Simulation summary

Calculations on the (010) facet of AgScF4 (P21/c) (film thickness 5.2 Å) with HSE06 yield a calculated band gap of 5.2 eV.
With HSE12s, we obtain for Cu2ZrTe3 (C2/m) a calculated band gap of 0.4 eV.